a-InGaZnO4, O atom (bonded to 1 Ga and 3 Zn; 2.45 Å from the defect) at interstitial H (charge -1; as H on metal; nearest metals Zn at 1.7 Å, Zn at 1.8 Å, In at 2.2 Å, Zn at 2.5 Å and In at 3.2 Å) / LAK on r2SCAN geometries (remark: such values missed their lab check; a learned potential made the glass; usually not the lowest form at this charge) / quadrupole coupling C_Q of ¹⁷O: -1.74 MHz
amorphous In-Ga-Zn oxide (In:Ga:Zn = 2:1:1), O atom (bonded to 3 In and 1 Zn; to 3 In and 1 Ga without the defect; 2.46 Å from the defect) at interstitial H (charge -1; as H on metal; nearest metals Ga at 1.5 Å, In at 2.3 Å, In at 2.9 Å, In at 3.1 Å and In at 3.3 Å) / DFT (r2SCAN) (remark: such values missed their lab check; a learned potential made the glass; usually not the lowest form at this charge; includes a lasting rearrangement of the glass) / quadrupole coupling C_Q of ¹⁷O: 2.67 MHz / field-gradient asymmetry η: 0.28